Relaxed structures from a DFT study of these cases:
- N on Si's site with added H near the interface of nitrided SiO2 on Si(001)
- N on Si's site near the interface of nitrided SiO2 on Si(001)

They can include metastable forms and reference structures, such as a clean host or a free molecule. Learned potentials proposed many of the starting structures, and made any amorphous part.

A periodic cell (H5N10O79Si168, charge -1), relaxed in r2SCAN:
262
Lattice="12.1738 0 0 0 12.1738 0 0.1774 0.0424 29.7856" pbc="T T T"
O 0.771 5.729 0.156
O 4.869 9.799 0.189
O 7.222 2.545 0.318
Si 10.697 11.689 0.35
Si 1.617 0.253 0.389
Si 8.768 3.01 0.573
Si 4.059 5.327 0.598
Si 10.787 7.836 0.617
Si 6.366 10.33 0.631
Si 5.79 1.875 0.704
O 1.307 3.36 0.655
Si 8.508 6.953 0.75
Si 3.42 9.231 0.749
Si 0.09 6.29 1.587
Si 9.802 1.225 1.756
Si 1.421 2.168 1.777
Si 10.953 9.839 1.821
Si 8.624 4.917 1.907
Si 3.76 7.238 1.909
Si 7.365 8.608 1.915
Si 4.879 3.615 1.965
Si 2.425 10.898 1.985
Si 6.113 12.171 2.036
Si 11.654 1.796 3.131
Si 10.572 5.383 3.108
Si 8.046 0.575 3.25
Si 1.843 6.688 3.167
Si 3.084 2.92 3.292
Si 6.779 4.27 3.256
Si 5.575 7.879 3.253
Si 9.178 9.248 3.267
Si 0.601 10.266 3.268
Si 4.244 11.604 3.329
Si 9.869 7.277 4.447
Si 7.433 2.42 4.607
Si 11.068 3.598 4.559
Si 2.419 4.81 4.554
Si 6.164 6.072 4.621
Si 1.261 8.461 4.6
Si 4.91 9.715 4.582
Si 0.045 12.16 4.571
Si 3.695 1.199 4.735
Si 8.606 10.994 4.699
Si 4.282 5.455 5.898
Si 8.042 6.693 5.887
Si 11.607 7.866 5.918
Si 3.094 9.102 5.935
Si 1.841 0.555 6.017
Si 5.585 1.825 5.972
Si 9.281 3.007 5.992
Si 0.644 4.172 6.004
Si 6.73 10.352 5.954
Si 10.457 11.556 6.021
Si 4.924 3.662 7.289
Si 8.618 4.88 7.285
Si 0.057 6.059 7.288
Si 3.704 7.274 7.281
Si 7.402 8.519 7.274
Si 11.102 9.689 7.306
Si 2.42 10.864 7.329
Si 6.131 12.166 7.33
Si 9.911 1.188 7.438
Si 1.22 2.342 7.432
Si 7.978 0.622 8.646
Si 6.752 4.305 8.631
Si 1.89 6.659 8.647
Si 5.549 7.914 8.617
Si 9.228 9.167 8.624
Si 4.261 11.554 8.632
Si 3.098 3.04 8.651
Si 10.413 5.52 8.663
Si 0.637 10.352 8.738
Si 11.676 1.722 9.007
Si 3.527 1.171 9.978
Si 7.314 2.454 9.973
Si 11.003 3.722 10.038
Si 2.502 4.869 10.025
Si 6.154 6.128 10.02
Si 9.809 7.36 10.022
Si 1.294 8.493 9.959
Si 4.953 9.756 9.982
Si 8.751 11.036 9.986
N 12.054 0.634 10.412
Si 1.507 0.674 11.22
Si 10.706 11.845 11.179
Si 5.42 1.838 11.273
Si 9.14 3.135 11.336
Si 3.083 9.155 11.348
Si 6.829 10.402 11.295
Si 0.656 4.338 11.397
Si 4.314 5.56 11.391
Si 7.978 6.758 11.386
Si 11.646 7.984 11.37
Si 6.069 0.03 12.599
Si 9.832 1.308 12.605
Si 11.075 9.926 12.612
Si 2.303 11.013 12.606
Si 1.274 2.485 12.704
Si 4.963 3.69 12.657
Si 8.568 4.921 12.745
Si 12.213 6.159 12.749
Si 7.356 8.604 12.716
Si 3.706 7.4 12.797
Si 7.944 0.699 13.818
Si 4.19 11.607 13.927
Si 11.617 1.886 14.045
Si 3.166 3.087 13.995
Si 9.213 9.292 13.981
Si 6.748 4.283 14.09
Si 10.409 5.475 14.113
Si 1.83 6.78 14.132
Si 5.564 8.024 14.157
Si 0.609 10.398 14.165
Si 3.739 1.25 15.336
Si 7.405 2.399 15.333
Si 2.518 4.883 15.347
Si 9.797 7.39 15.308
Si 8.531 11.175 15.264
Si 12.174 0.099 15.502
Si 11.027 3.634 15.499
Si 6.153 6.091 15.465
Si 4.91 9.935 15.474
Si 1.175 8.57 15.576
Si 5.745 1.304 16.573
Si 6.609 11.247 16.634
Si 10.106 0.045 16.671
Si 1.853 0.957 16.712
Si 9.353 2.457 16.66
Si 0.878 3.914 16.693
Si 4.164 5.869 16.706
Si 7.935 7.032 16.66
Si 3.177 8.938 16.78
Si 11.374 8.11 16.862
O 3.706 7.407 17.023
O 7.213 8.521 16.985
H 10.795 9.479 16.957
O 1.392 2.448 17.26
H 5.555 1.847 17.945
O 2.314 0.026 17.992
O 0.734 4.928 17.963
O 8.998 3.248 18.103
O 4.219 5.21 18.207
N 9.948 11.377 18.224
N 7.166 10.832 18.315
N 3.009 9.539 18.43
O 0.409 10.513 18.381
Si 7.027 9.129 18.49
Si 1.95 10.843 18.805
Si 8.415 6.71 18.968
O 5.564 8.756 19.033
Si 8.452 11.69 19.067
Si 11.186 7.489 19.218
Si 11.182 10.606 19.189
O 8.174 1.118 19.282
O 8.131 8.303 19.371
Si 8.362 2.72 19.498
Si 0.838 5.254 19.537
O 7.15 5.857 19.494
Si 4.06 8.777 19.593
Si 3.8 5.633 19.72
N 9.942 6.225 19.656
O 0.419 6.821 19.729
O 6.889 3.313 19.884
O 3.686 7.235 19.934
N 10.952 9.041 20.035
O 2.339 5.012 20.085
O 11.877 4.367 20.284
O 1.965 11.082 20.406
O 11.315 11.721 20.384
Si 6.545 4.772 20.518
O 8.733 11.163 20.584
Si 10.356 4.819 20.689
O 4.95 4.981 20.665
N 9.38 3.317 20.788
O 4.033 9.65 20.967
Si 10.055 11.683 21.404
Si 2.9 10.601 21.634
Si 10.711 9.027 21.77
O 7.345 5.037 21.91
O 9.793 0.905 22.079
O 10.49 5.349 22.241
O 9.404 8.195 22.233
Si 9.292 2.413 22.298
O 3.465 11.951 22.319
O 10.45 10.506 22.414
O 12.01 8.482 22.578
O 2.133 9.725 22.743
O 7.832 2.248 23.033
O 5.844 0.499 23.098
O 10.375 3.011 23.324
Si 7.057 5.638 23.382
Si 10.995 4.485 23.523
O 5.463 5.489 23.478
Si 4.306 0.311 23.576
O 0.431 4.424 23.605
O 7.429 7.206 23.564
Si 0.927 9.105 23.603
Si 8.739 8.164 23.721
Si 6.989 1.228 23.993
O 2.908 5.221 24.01
O 3.855 1.764 24.174
O 8.379 9.643 24.31
O 7.817 4.759 24.513
O 7.934 0.076 24.572
Si 4.382 5.412 24.646
H 9.675 7.532 24.644
O 1.416 7.899 24.564
O 0.36 10.257 24.575
Si 1.578 4.627 24.718
O 4.158 11.384 24.756
O 10.389 5.023 24.918
O 10.287 11.425 25.105
O 6.189 1.951 25.246
Si 8.728 10.985 25.165
Si 4.631 2.447 25.457
O 4.664 4.071 25.512
O 4.533 6.781 25.494
O 1.881 3.285 25.561
Si 8.986 4.619 25.636
Si 11.661 10.896 25.76
O 1.101 5.649 25.852
Si 0.893 7.222 25.942
O 5.364 9.378 25.907
O 11.496 7.432 26.217
Si 4.364 10.643 26.164
O 9.062 3.123 26.253
Si 5.267 7.848 26.473
O 0.355 12.035 26.501
O 2.986 9.997 26.738
O 8.35 10.748 26.717
O 8.71 5.634 26.84
O 6.741 7.343 26.822
N 3.774 2.029 26.914
O 11.265 9.86 26.93
Si 2.289 2.918 27.09
O 1.691 7.783 27.214
O 9.217 8.176 27.259
Si 10.816 8.377 27.336
O 4.863 11.74 27.264
O 10.796 1.467 27.484
Si 8.153 6.985 27.499
Si 9.392 2.246 27.59
O 1.149 2.005 27.739
Si 2.865 8.721 27.745
Si 12.242 0.823 27.779
H 7.262 1.333 27.815
O 4.288 7.928 27.763
N 8.228 1.029 27.851
Si 4.208 0.831 28.07
O 2.344 4.226 28.067
Si 8.434 11.53 28.137
O 9.528 3.288 28.841
O 11.349 8.04 28.808
O 9.858 11.308 28.904
O 2.938 0.387 28.975
O 5.336 1.463 29.041
O 7.286 10.837 29.042
O 7.961 6.75 29.07
H 5.142 5.567 29.219
O 2.563 9.145 29.259
N 0.211 0.082 29.356
Si 2.114 4.658 29.636

A periodic cell (H5N10O79Si168, charge -1), relaxed in r2SCAN:
262
Lattice="12.1738 0 0 0 12.1738 0 0.1774 0.0424 29.7856" pbc="T T T"
O 0.724 5.792 0.153
O 4.853 9.886 0.172
O 7.207 2.623 0.325
Si 1.607 0.32 0.389
Si 10.689 11.75 0.352
Si 8.757 3.08 0.584
Si 4.011 5.418 0.576
Si 10.749 7.92 0.62
Si 6.35 10.397 0.634
Si 5.772 1.943 0.688
O 1.277 3.429 0.651
Si 3.409 9.315 0.737
Si 8.467 7.034 0.754
Si 0.057 6.381 1.581
Si 9.783 1.287 1.756
Si 1.399 2.237 1.771
Si 10.931 9.912 1.837
Si 4.832 3.693 1.917
Si 8.602 5.007 1.913
Si 3.741 7.334 1.894
Si 7.324 8.68 1.947
Si 6.091 0.066 2.03
Si 2.407 10.966 1.986
Si 11.632 1.874 3.127
Si 10.549 5.502 3.131
Si 1.825 6.81 3.142
Si 8.017 0.649 3.245
Si 6.714 4.362 3.205
Si 3.063 3.001 3.278
Si 5.517 7.968 3.292
Si 9.153 9.329 3.279
Si 0.583 10.347 3.275
Si 4.22 11.679 3.33
Si 7.359 2.519 4.539
Si 11.041 3.694 4.535
Si 2.413 4.931 4.489
Si 9.864 7.401 4.512
Si 12.198 0.064 4.572
Si 6.13 6.139 4.618
Si 1.239 8.556 4.622
Si 4.844 9.811 4.639
Si 3.673 1.274 4.729
Si 8.58 11.069 4.702
Si 9.188 3.116 5.89
Si 0.653 4.325 5.914
Si 4.252 5.515 5.897
Si 8.011 6.757 5.885
Si 1.807 0.675 6.015
Si 5.566 1.887 5.964
Si 11.618 8.024 6.009
Si 3.014 9.205 6.028
Si 6.711 10.413 5.961
Si 10.421 11.677 6.02
Si 6.153 0.054 7.33
Si 9.839 1.367 7.312
Si 1.17 2.526 7.318
Si 4.886 3.704 7.295
Si 8.585 4.938 7.266
Si 12.207 6.142 7.287
Si 3.677 7.328 7.298
Si 7.37 8.564 7.268
Si 11.065 9.883 7.427
Si 2.373 11.036 7.436
Si 8.023 0.655 8.629
Si 3.046 3.048 8.636
Si 6.739 4.313 8.622
Si 10.386 5.564 8.646
Si 5.541 7.92 8.625
Si 9.184 9.185 8.641
Si 4.312 11.585 8.649
Si 11.624 1.846 8.726
Si 1.867 6.697 8.661
Si 0.627 10.484 9.009
Si 10.994 3.723 9.923
Si 3.524 1.163 9.98
Si 7.318 2.449 9.96
Si 2.486 4.874 10.028
Si 6.15 6.119 10.02
Si 9.796 7.371 10.018
Si 4.962 9.747 9.996
Si 8.749 11.035 9.99
Si 1.295 8.49 10.067
N 0.266 11.566 10.419
Si 1.609 0.331 11.218
Si 10.801 11.523 11.198
Si 5.437 1.795 11.267
Si 9.195 3.073 11.281
Si 0.634 4.235 11.342
Si 6.846 10.359 11.306
Si 4.324 5.506 11.392
Si 7.989 6.709 11.383
Si 11.63 7.887 11.42
Si 3.143 9.086 11.405
Si 9.971 1.195 12.473
Si 1.238 2.3 12.566
Si 6.108 12.159 12.602
Si 4.973 3.628 12.65
Si 8.597 4.842 12.715
Si 12.224 6.033 12.747
Si 7.367 8.54 12.729
Si 11.041 9.748 12.745
Si 2.433 10.89 12.735
Si 3.734 7.31 12.828
Si 8.06 0.601 13.731
Si 3.137 2.962 13.908
Si 11.652 1.784 14.017
Si 4.291 11.522 14.004
Si 6.778 4.21 14.068
Si 10.418 5.382 14.114
Si 1.835 6.687 14.132
Si 9.192 9.158 14.073
Si 5.593 7.943 14.181
Si 0.642 10.298 14.196
Si 3.765 1.196 15.331
Si 7.482 2.305 15.253
Si 2.527 4.765 15.309
Si 8.555 11.108 15.262
Si 9.801 7.261 15.36
Si 11.059 3.536 15.472
Si 6.182 5.998 15.473
Si 4.967 9.845 15.528
Si 12.208 12.188 15.502
Si 1.195 8.471 15.597
Si 5.8 1.265 16.522
Si 9.383 2.38 16.643
Si 6.636 11.199 16.643
Si 1.885 0.885 16.71
Si 0.897 3.83 16.686
Si 4.178 5.763 16.688
Si 7.939 6.939 16.702
Si 10.135 12.15 16.666
Si 3.201 8.842 16.79
Si 11.386 8.041 16.875
H 10.808 9.413 16.934
O 3.717 7.302 17.007
O 7.244 8.45 16.997
O 1.411 2.369 17.268
H 5.675 1.869 17.877
O 0.744 4.855 17.949
O 2.355 12.117 17.98
O 9.013 3.188 18.077
O 4.229 5.12 18.198
N 9.976 11.323 18.226
N 7.201 10.784 18.316
N 3.022 9.45 18.436
O 0.43 10.455 18.378
Si 7.053 9.081 18.493
Si 1.975 10.768 18.799
Si 8.421 6.667 19
O 5.587 8.716 19.035
Si 8.483 11.644 19.068
Si 11.202 7.449 19.227
Si 11.21 10.562 19.195
O 8.204 1.072 19.279
O 8.153 8.265 19.388
Si 8.386 2.676 19.484
Si 0.85 5.199 19.522
O 7.157 5.83 19.552
Si 4.085 8.713 19.603
Si 3.818 5.56 19.71
N 9.958 6.188 19.664
O 0.439 6.768 19.713
O 6.915 3.27 19.878
O 3.732 7.163 19.93
N 10.981 9.002 20.048
O 2.349 4.957 20.071
O 11.89 4.325 20.283
O 1.986 11.02 20.397
O 11.341 11.689 20.381
Si 6.554 4.712 20.539
O 8.762 11.126 20.589
Si 10.371 4.782 20.686
O 4.954 4.896 20.663
N 9.396 3.284 20.778
O 4.049 9.592 20.975
Si 10.082 11.66 21.405
Si 2.925 10.563 21.632
Si 10.74 9.006 21.782
O 7.329 4.971 21.946
O 9.809 0.882 22.076
O 10.485 5.325 22.234
O 9.432 8.18 22.249
Si 9.304 2.39 22.295
O 3.481 11.93 22.294
O 10.479 10.489 22.419
O 12.039 8.473 22.597
O 2.164 9.709 22.762
O 7.843 2.235 23.027
O 5.835 0.514 23.08
O 10.377 2.995 23.329
Si 7.037 5.645 23.387
Si 10.977 4.478 23.53
O 5.437 5.552 23.466
O 7.437 7.209 23.538
Si 4.298 0.319 23.557
O 0.412 4.437 23.617
Si 0.941 9.124 23.621
Si 8.746 8.161 23.728
Si 6.978 1.232 23.984
O 2.883 5.263 24.005
O 3.838 1.771 24.154
O 8.394 9.643 24.317
O 7.904 0.069 24.569
O 7.767 4.782 24.55
Si 4.361 5.447 24.636
O 1.413 7.939 24.614
O 0.365 10.307 24.551
Si 1.563 4.657 24.72
H 9.662 7.523 24.666
O 4.146 11.402 24.746
O 10.352 5.031 24.91
O 10.279 11.463 25.082
O 6.173 1.966 25.227
Si 8.726 10.999 25.162
Si 4.614 2.466 25.434
O 4.653 4.09 25.474
O 4.505 6.8 25.511
O 1.882 3.316 25.556
Si 8.956 4.648 25.652
Si 11.656 10.937 25.736
O 1.083 5.67 25.861
O 5.348 9.404 25.904
Si 0.881 7.242 25.975
O 11.483 7.441 26.25
Si 4.345 10.667 26.156
O 9.033 3.154 26.27
Si 5.249 7.875 26.475
O 0.338 12.073 26.495
O 2.963 10.014 26.718
O 8.36 10.782 26.72
O 6.726 7.368 26.804
N 3.768 2.066 26.905
O 8.705 5.67 26.857
O 11.255 9.889 26.89
Si 2.283 2.956 27.089
O 1.683 7.791 27.251
O 9.198 8.216 27.25
Si 10.796 8.421 27.332
O 4.836 11.766 27.257
O 10.785 1.512 27.484
Si 8.135 7.027 27.498
Si 9.38 2.285 27.607
O 1.142 2.041 27.732
Si 2.852 8.756 27.748
Si 12.231 0.864 27.774
H 7.255 1.365 27.848
O 4.28 7.971 27.773
N 8.222 1.064 27.873
Si 4.203 0.87 28.062
O 2.323 4.268 28.065
Si 8.438 11.565 28.14
O 11.319 8.13 28.816
O 9.522 3.336 28.851
O 9.865 11.345 28.902
O 2.937 0.447 28.983
O 5.347 1.499 29.019
O 7.294 10.87 29.047
O 7.925 6.827 29.072
H 5.091 5.657 29.196
O 2.55 9.218 29.25
N 0.204 0.133 29.356
Si 2.073 4.728 29.625

A periodic cell (H5N10O79Si168, net moment 1 μB), relaxed in r2SCAN:
262
Lattice="12.1738 0 0 0 12.1738 0 0.1774 0.0424 29.7856" pbc="T T T"
O 0.733 5.788 0.155
O 4.856 9.87 0.177
O 7.21 2.616 0.333
Si 10.693 11.74 0.345
Si 1.609 0.309 0.38
Si 8.761 3.072 0.578
Si 4.018 5.407 0.574
Si 10.752 7.908 0.612
Si 6.354 10.384 0.627
Si 5.776 1.932 0.683
O 1.28 3.429 0.659
Si 8.471 7.021 0.749
Si 3.41 9.302 0.732
Si 0.064 6.374 1.577
Si 9.787 1.277 1.749
Si 1.405 2.227 1.764
Si 10.934 9.9 1.83
Si 4.84 3.682 1.916
Si 8.608 4.996 1.911
Si 3.745 7.321 1.894
Si 7.327 8.666 1.939
Si 6.097 0.053 2.024
Si 2.411 10.957 1.98
Si 11.637 1.864 3.118
Si 10.555 5.492 3.126
Si 1.828 6.798 3.143
Si 8.023 0.637 3.237
Si 6.722 4.352 3.204
Si 3.069 2.988 3.274
Si 5.522 7.956 3.288
Si 9.156 9.312 3.269
Si 0.588 10.332 3.266
Si 4.228 11.663 3.321
Si 7.361 2.503 4.535
Si 11.047 3.68 4.529
Si 2.425 4.919 4.487
Si 9.866 7.387 4.508
Si 0.028 0.052 4.556
Si 6.135 6.129 4.617
Si 1.243 8.545 4.62
Si 4.849 9.799 4.633
Si 3.688 1.261 4.717
Si 8.576 11.049 4.688
Si 9.19 3.118 5.88
Si 0.652 4.328 5.906
Si 4.257 5.509 5.899
Si 8.016 6.746 5.883
Si 1.822 0.643 5.992
Si 5.571 1.876 5.965
Si 11.621 8.009 6.003
Si 3.02 9.192 6.022
Si 6.713 10.398 5.958
Si 10.428 11.64 5.995
Si 6.148 0.038 7.325
Si 9.78 1.31 7.273
Si 1.252 2.52 7.28
Si 4.899 3.699 7.293
Si 8.586 4.928 7.269
Si 0.042 6.137 7.292
Si 3.683 7.323 7.298
Si 7.37 8.552 7.268
Si 11.063 9.865 7.423
Si 2.384 11.024 7.43
Si 8 0.635 8.648
Si 11.562 2.029 8.569
Si 6.743 4.311 8.628
Si 10.391 5.558 8.641
Si 5.543 7.917 8.629
Si 9.184 9.168 8.641
Si 3.072 3.062 8.657
Si 1.867 6.719 8.663
Si 4.312 11.58 8.651
Si 0.618 10.516 8.994
Si 3.537 1.164 9.984
Si 7.314 2.446 9.965
Si 10.985 3.752 9.997
Si 2.489 4.896 10.033
Si 6.152 6.118 10.026
Si 9.799 7.361 10.027
Si 4.961 9.745 9.998
Si 8.742 11.015 9.996
Si 1.288 8.517 10.072
N 0.218 11.719 10.319
Si 1.607 0.354 11.217
Si 10.791 11.543 11.195
Si 5.442 1.797 11.281
Si 9.172 3.063 11.309
Si 6.839 10.354 11.316
Si 0.659 4.247 11.369
Si 4.327 5.512 11.402
Si 7.988 6.706 11.392
Si 11.632 7.891 11.423
Si 3.142 9.092 11.41
Si 9.964 1.198 12.5
Si 1.243 2.309 12.591
Si 6.106 12.158 12.611
Si 4.975 3.633 12.66
Si 8.594 4.848 12.733
Si 7.366 8.539 12.737
Si 11.047 9.759 12.743
Si 2.423 10.896 12.735
Si 12.225 6.045 12.764
Si 3.733 7.317 12.836
Si 8.051 0.6 13.748
Si 3.145 2.967 13.925
Si 11.651 1.791 14.034
Si 4.283 11.53 14.007
Si 6.775 4.214 14.083
Si 10.418 5.388 14.127
Si 1.838 6.694 14.145
Si 9.192 9.169 14.072
Si 5.591 7.947 14.191
Si 0.64 10.305 14.205
Si 3.765 1.199 15.343
Si 7.48 2.309 15.266
Si 2.527 4.77 15.318
Si 8.554 11.11 15.273
Si 9.803 7.274 15.362
Si 11.058 3.542 15.486
Si 6.182 6.005 15.484
Si 4.961 9.851 15.532
Si 12.206 12.192 15.514
Si 1.192 8.477 15.605
Si 5.799 1.266 16.535
Si 1.885 0.887 16.722
Si 9.383 2.383 16.655
Si 0.898 3.835 16.697
Si 4.179 5.767 16.698
Si 7.941 6.948 16.709
Si 6.634 11.2 16.652
Si 10.133 12.152 16.678
Si 3.197 8.847 16.799
Si 11.386 8.047 16.884
H 10.809 9.42 16.93
O 3.714 7.307 17
O 7.243 8.457 16.998
O 1.411 2.373 17.272
H 5.669 1.874 17.887
O 0.749 4.864 17.953
O 2.354 12.116 17.984
O 9.011 3.192 18.082
O 4.224 5.123 18.203
N 9.973 11.321 18.23
N 7.197 10.786 18.32
N 3.018 9.452 18.441
O 0.426 10.459 18.379
Si 7.049 9.083 18.499
Si 1.97 10.769 18.807
Si 8.42 6.669 19.009
O 5.581 8.717 19.031
Si 8.481 11.646 19.076
Si 11.201 7.451 19.237
Si 11.208 10.564 19.203
O 8.202 1.074 19.276
O 8.15 8.268 19.391
Si 8.384 2.678 19.491
Si 0.85 5.203 19.53
O 7.154 5.829 19.546
Si 4.083 8.715 19.61
Si 3.816 5.562 19.719
N 9.957 6.19 19.666
O 0.438 6.771 19.717
O 6.912 3.271 19.877
O 3.728 7.165 19.931
O 2.348 4.957 20.078
N 10.979 9.004 20.051
O 11.887 4.324 20.28
O 1.982 11.019 20.403
O 11.338 11.692 20.384
Si 6.554 4.714 20.541
O 8.76 11.127 20.594
Si 10.37 4.781 20.691
O 4.954 4.899 20.666
N 9.395 3.284 20.782
O 4.049 9.596 20.977
Si 10.08 11.661 21.412
Si 2.923 10.564 21.638
Si 10.738 9.005 21.789
O 7.333 4.976 21.943
O 9.805 0.883 22.08
O 10.487 5.326 22.236
O 9.428 8.179 22.249
Si 9.302 2.391 22.301
O 3.479 11.93 22.297
O 10.479 10.488 22.423
O 12.038 8.469 22.597
O 2.163 9.706 22.764
O 7.84 2.238 23.029
O 5.836 0.512 23.082
O 10.377 2.996 23.331
Si 7.038 5.642 23.388
Si 10.98 4.478 23.532
O 5.438 5.54 23.467
O 7.433 7.207 23.54
Si 4.299 0.317 23.559
O 0.414 4.435 23.617
Si 0.942 9.114 23.622
Si 8.741 8.159 23.728
Si 6.979 1.231 23.985
O 2.885 5.254 24.008
O 3.841 1.77 24.157
O 8.389 9.642 24.314
O 7.772 4.777 24.547
O 7.91 0.071 24.57
Si 4.363 5.44 24.638
O 1.417 7.926 24.608
O 0.367 10.292 24.558
Si 1.564 4.65 24.722
H 9.658 7.522 24.667
O 4.15 11.399 24.747
O 10.356 5.03 24.912
O 10.281 11.454 25.085
O 6.176 1.961 25.233
Si 8.727 10.995 25.159
Si 4.618 2.463 25.435
O 4.654 4.086 25.481
O 4.507 6.795 25.51
O 1.879 3.308 25.558
Si 8.96 4.644 25.648
Si 11.657 10.928 25.739
O 1.085 5.662 25.865
O 5.35 9.397 25.906
Si 0.881 7.234 25.971
O 11.484 7.439 26.243
Si 4.348 10.661 26.155
O 9.037 3.149 26.267
Si 5.249 7.869 26.474
O 0.341 12.067 26.494
O 2.966 10.013 26.722
O 8.358 10.776 26.717
O 6.725 7.362 26.812
N 3.77 2.059 26.906
O 8.706 5.662 26.857
O 11.257 9.886 26.9
Si 2.285 2.947 27.087
O 1.679 7.789 27.248
O 9.2 8.21 27.257
Si 10.798 8.414 27.328
O 4.843 11.758 27.259
O 10.789 1.508 27.491
Si 8.137 7.019 27.496
Si 9.383 2.28 27.601
O 1.148 2.032 27.741
Si 2.851 8.749 27.744
Si 12.235 0.858 27.769
H 7.257 1.355 27.806
O 4.278 7.963 27.773
N 8.224 1.06 27.871
Si 4.206 0.861 28.058
O 2.328 4.259 28.067
Si 8.438 11.559 28.134
O 9.524 3.33 28.849
O 11.324 8.115 28.813
O 9.862 11.341 28.905
O 2.943 0.434 28.984
O 5.346 1.492 29.022
O 7.295 10.861 29.045
O 7.929 6.811 29.073
H 5.107 5.649 29.202
O 2.55 9.207 29.251
N 0.206 0.124 29.354
Si 2.079 4.72 29.622
